First-principles data

Na2Ti5O11 in #12
functional: DFT-PBEsol
remark: without LO-TO splitting
highest-frequency Γ mode without LO–TO splitting: 956 cm^-1

CsH3 in P4/mmm
functional: DFT-HSE06
remark: without LO-TO splitting
highest-frequency Γ mode without LO–TO splitting: 3639 cm^-1

Rb7CaLu6F27 in #146
functional: DFT-r2SCAN
remark: without LO-TO splitting
highest-frequency Γ mode without LO–TO splitting: 518 cm^-1

NaTl2ScF6 in #225
functional: DFT-r2SCAN
remark: without LO-TO splitting
highest-frequency Γ mode without LO–TO splitting: 510 cm^-1

LiCu5Be(BF4)F12 in P1
functional: PBEsol+U
remark: without LO-TO splitting
highest-frequency Γ mode without LO–TO splitting: 1129 cm^-1

Pb2GeS4 in #14
functional: r2SCAN+rVV10
remark: without LO-TO splitting
highest-frequency Γ mode without LO–TO splitting: 413 cm^-1

ordered Rb0.5Li0.5F in #122
functional: DFT-r2SCAN
remark: without LO-TO splitting
highest-frequency Γ mode without LO–TO splitting: 496 cm^-1

Tl2InTaTe4 in #121
functional: r2SCAN+rVV10
remark: without LO-TO splitting
highest-frequency Γ mode without LO–TO splitting: 224 cm^-1